Calculated properties

non-crystalline Si3N4 with 4.3 surface NH2 and 4.3 surface NH per square nanometer, bis(cyclopentadienyl)dimethylhafnium adsorbed on a full inhibitor layer of acetylacetone (enol) (bound by Hacac + NH2* → C5H7O2* + NH3; 3.4 per nm²), 1.16 nm² cell | HSE06-D3(BJ)//r2SCAN+rVV10 (remark: not checked against measurements; one patch of a glass that a learned potential made; the slab has a lower form) | molecular ΔE_ads (negative for binding): -0.76 eV
hydroxylated monoclinic HfO2 (-111) facet with 2.3 terminal OH and 2.3 μ-OH groups per nm², F atom (in F5W; bonded to W; F-W 1.85 Å) of the adsorbed product of the step O-H* + WF6 → O-WF5* + HF, coverage 0.76 per nm² | HSE06 ΔSCF on r2SCAN+rVV10 geometries (remark: not checked against measurements; the product may have lower forms) | F 1s binding energy shift relative to F bonded to W in gas-phase WF6: -3.61 eV
dimer-reconstructed Si(100)-(2×1) surface with each dimer atom capped by one F, etch step (*Si)2(*SiF)GeF + HF(g) → (*Si)2GeF2 + *SiHF (HF breaking the Ge-Si dimer bond; Ge in place of the reacting Si atom), 1.18 nm² cell | transition-state theory on rev-vdW-DF2//r2SCAN+rVV10 (remark: r2SCAN+rVV10 missed its lab check on barriers) | log10 of the pseudo-first-order rate constant in s⁻¹ per free site, from the gas at 1 Torr and 25 °C: -14.9 | log10 of the pseudo-first-order rate constant in s⁻¹ per free site, from the gas at 1 Torr and 250 °C: -7.2 | log10 of the pseudo-first-order rate constant in s⁻¹ per free site, from the gas at 1 Torr and 600 °C: -3.0 | base-10 logarithm of the forward rate constant in s⁻¹ at 25 °C, with the adsorbed state as the initial state: -10.5 | base-10 logarithm of the forward rate constant in s⁻¹ at 250 °C, with the adsorbed state as the initial state: -0.4 | base-10 logarithm of the forward rate constant in s⁻¹ at 600 °C, with the adsorbed state as the initial state: 5.0
gas-phase dissociative ionization e⁻ + Rh(MeCp)(CO) → Rh(CO)⁺ + MeCp + 2 e⁻ | B2GP-PLYP-D3(BJ)//ωB97X-D3(BJ) (remark: not checked against measurements; a ground state's spin is unsure) | thermochemical threshold Eth(0 K): 11.19 eV